DFT results

- C4Ge2Si5Sn (Pmm2, no. 25), N incorporated on the C sublattice (NC) (site 1 of 4), 1 in 16: DFT-r2SCAN unit cell dimension a 3.401 Å, lattice constant b 3.423 Å, lattice parameter c 14.71 Å, average bond length at the dopant site (4 nearest neighbors) 1.995 Å, atomic volume change ΔΩ/Ω0 -0.184 %
- Y-Rh-Pt compound Y2RhPt5 (Pbam, no. 55): DFT-r2SCAN unit cell dimension a 5.790 Å, lattice constant b 11.59 Å, lattice parameter c 4.058 Å
- Ge2MnSe4 (R-3m, no. 166), Ti incorporated on the Mn sublattice (TiMn), 1 in 4: r2SCAN+rVV10 unit cell dimension a 3.705 Å, lattice parameter c 39.19 Å, average bond length at the dopant site (6 nearest neighbors) 2.563 Å, atomic volume change ΔΩ/Ω0 1.290 %
- wurtzite beryllium oxide: DFT-r2SCAN unit cell dimension a 2.694 Å, lattice parameter c 4.376 Å, density 3.019 g/cm^3, mean nearest-neighbour distance 1.645 Å, average distance d_avg from O to the 4 nearest atoms 1.647 Å; vs measured: a = 2.698, c = 4.377 Å (alpha, 298 K), density 3000 kg/m³ (300 K)
- NiAu5Cu6 (Cmmm): DFT-r2SCAN unit cell dimension a 3.904 Å, lattice constant b 11.76 Å, lattice parameter c 7.288 Å, density 14.14 g/cm^3, mean nearest-neighbour distance 2.617 Å, minimum nearest-neighbour distance 2.586 Å
- copper germanide (Cu7Ge) (Immm, no. 71): DFT-r2SCAN unit cell dimension a 5.117 Å, lattice constant b 5.115 Å, lattice parameter c 7.254 Å, density 9.051 g/cm^3, mean nearest-neighbour distance 2.558 Å, average distance d_avg from Ge to the 12 nearest atoms 2.560 Å
- HfS2Te2Zr, Nb incorporated on the Hf sublattice (NbHf) in a sheet, 1 in 6: DFT-r2SCAN unit cell dimension a 3.775 Å, lattice constant b 6.583 Å, out-of-plane distance between the outermost atoms 3.788 Å, average bond length at the dopant site (2 nearest neighbors) 2.488 Å, per-atom area change ΔA/A0 -1.548 %
- Al4As2InSb3 (R3m, no. 160), S incorporated on the As sublattice (SAs) (site 1 of 2), 12.5% S: DFT-r2SCAN unit cell dimension a 4.294 Å, lattice parameter c 52.26 Å, average bond length at the dopant site (4 nearest neighbors) 2.548 Å, atomic volume change ΔΩ/Ω0 0.080 %
- Y3Fe2Ge7 (P2/m): DFT-r2SCAN unit cell dimension a 4.182 Å, lattice constant b 4.211 Å, lattice parameter c 12.64 Å
- HgAt2 (P42/nmc), In substituting for Hg, 1 in 8: r2SCAN+D3(BJ) unit cell dimension a 4.601 Å, lattice parameter c 12.53 Å, average bond length at the dopant site (4 nearest neighbors) 2.930 Å, atomic volume change ΔΩ/Ω0 1.030 %
- ZnSe (zinc selenide) (R3m, no. 160): DFT-r2SCAN unit cell dimension a 4.000 Å, lattice parameter c 49.23 Å, density 5.271 g/cm^3, mean nearest-neighbour distance 2.452 Å, minimum nearest-neighbour distance 2.451 Å; vs measured: ZnSe (cubic, F-43m): density 5.262 g/cm³ (single crystal, 298 K)
- nickel vanadium sulfide (NiV2S4) (P-1, no. 2): DFT-r2SCAN unit cell dimension a 3.231 Å, lattice constant b 5.839 Å, lattice parameter c 6.283 Å
- AsIn3P2 (P-4m2, no. 115), Sn incorporated on the In sublattice (SnIn) (site 2 of 3), 1 in 24: DFT-r2SCAN unit cell dimension a 4.237 Å, lattice parameter c 17.93 Å, average bond length at the dopant site (4 nearest neighbors) 2.635 Å, atomic volume change ΔΩ/Ω0 0.687 %
- SrPdSb (P63/mmc), Pb substituting for Sb, 1 in 8: DFT-r2SCAN unit cell dimension a 4.567 Å, lattice parameter c 9.113 Å, average bond length at the dopant site (3 nearest neighbors) 2.652 Å, atomic volume change ΔΩ/Ω0 0.279 %
- L10 FeNi, Ge incorporated on the Fe sublattice (GeFe), 1 in 16: DFT-r2SCAN unit cell dimension a 2.522 Å, lattice parameter c 3.527 Å, average bond length at the dopant site (12 nearest neighbors) 2.523 Å, atomic volume change ΔΩ/Ω0 0.462 %
- perovskite GaO3Y: DFT-r2SCAN unit cell dimension a 5.536 Å, lattice constant b 7.545 Å, lattice parameter c 5.256 Å
- magnesium vanadium oxide (Mg2VO4) (Fd-3m, no. 227), Ta incorporated on the Mg sublattice (Ta_Mg), 1 in 8: DFT-PBEsol unit cell dimension a 8.417 Å, average bond length at the dopant site (6 nearest neighbors) 2.005 Å, atomic volume change ΔΩ/Ω0 3.273 %
- chalcopyrite CdSnAs2 (I-42d), Ag substituting for Sn, 1 in 8: DFT-r2SCAN unit cell dimension a 6.124 Å, lattice parameter c 11.98 Å, average bond length at the dopant site (4 nearest neighbors) 2.543 Å, atomic volume change ΔΩ/Ω0 -1.091 %
- ZrCo2Zn (P4/mmm): DFT-r2SCAN unit cell dimension a 4.030 Å, lattice parameter c 3.286 Å
- lithium titanium iridium silicide (LiTiIrSi) (F-43m, no. 216), Mg incorporated on the Li sublattice (MgLi), 1 in 16: DFT-r2SCAN unit cell dimension a 5.966 Å, average bond length at the dopant site (8 nearest neighbors) 2.641 Å, atomic volume change ΔΩ/Ω0 0.526 %
- Mg4IrRh3 (R-3m), Al substituting for Mg (next to 3 Ir and 5 Rh), 1 in 16: DFT-r2SCAN unit cell dimension a 4.358 Å, lattice parameter c 21.37 Å, average bond length at the dopant site (8 nearest neighbors) 2.604 Å, atomic volume change ΔΩ/Ω0 -0.775 %
- Cs-Rb-Hg-Bi compound Cs2Rb2HgBi2 (R-3m, no. 166): DFT-HSE06 unit cell dimension a 6.491 Å, lattice parameter c 32.29 Å, density 4.462 g/cm^3, mean nearest-neighbour distance 3.424 Å, minimum nearest-neighbour distance 2.753 Å
- BaPt2As2 (I4/mmm), Ge substituting for As, 1 in 10: DFT-r2SCAN unit cell dimension a 4.705 Å, lattice parameter c 9.860 Å, average bond length at the dopant site (4 nearest neighbors) 2.514 Å, atomic volume change ΔΩ/Ω0 -0.091 %
- L12 Pd3V, Mo incorporated on the vanadium sublattice (Mo_V), 1 in 8: DFT-PBEsol unit cell dimension a 3.846 Å, average bond length at the dopant site (12 nearest neighbors) 2.719 Å, atomic volume change ΔΩ/Ω0 0.611 %
- Co-Pd-Ni compound Co2Pd3Ni (Cm, no. 8): DFT-r2SCAN unit cell dimension a 13.50 Å, lattice constant b 2.670 Å, lattice parameter c 4.623 Å
- Sc-Co-In compound ScCoIn5 (P4/mmm, no. 123), Cu incorporated on the Co sublattice (CuCo), 1 in 4: DFT-r2SCAN unit cell dimension a 4.508 Å, lattice parameter c 7.297 Å, average bond length at the dopant site (8 nearest neighbors) 2.726 Å, atomic volume change ΔΩ/Ω0 1.164 %
- S2SnTe2Zr (P3m1, no. 156), Fe incorporated on the Sn sublattice (FeSn) (next to 6 Te), 1 in 8: r2SCAN+rVV10 unit cell dimension a 3.806 Å, lattice parameter c 25.75 Å, average bond length at the dopant site (6 nearest neighbors) 2.679 Å, atomic volume change ΔΩ/Ω0 -1.390 %
- Heusler FeCo2Ge (Fm-3m), As substituting for Fe, 1 in 8: DFT-r2SCAN unit cell dimension a 5.725 Å, average bond length at the dopant site (8 nearest neighbors) 2.470 Å, atomic volume change ΔΩ/Ω0 1.116 %
- Sc-Ru-Co-Ga compound Sc3RuCoGa4 (P-6, no. 174): DFT-r2SCAN unit cell dimension a 7.228 Å, lattice parameter c 3.249 Å, density 6.482 g/cm^3, mean nearest-neighbour distance 2.612 Å, average distance d_avg from Ga to the 4 nearest atoms 2.631 Å
- palladium tin selenide (PdSnSe4), sheet: DFT-r2SCAN unit cell dimension a 3.772 Å, lattice constant b 6.491 Å, out-of-plane distance between the outermost atoms 3.013 Å
- potassium ruthenium bromide (K2RuBr6) (C2/m, no. 12): DFT-HSE06 unit cell dimension a 12.57 Å, lattice constant b 7.550 Å, lattice parameter c 7.691 Å, density 3.762 g/cm^3, mean nearest-neighbour distance 2.692 Å, conventional unit-cell parameter β 127.2 degrees
- Ba-Ir-Rh-Ga compound BaIr2RhGa4 (R-3m, no. 166), Co incorporated on the Ir sublattice (CoIr), 1 in 8: DFT-r2SCAN unit cell dimension a 4.219 Å, lattice parameter c 28.91 Å, average bond length at the dopant site (10 nearest neighbors) 2.627 Å, atomic volume change ΔΩ/Ω0 -0.718 %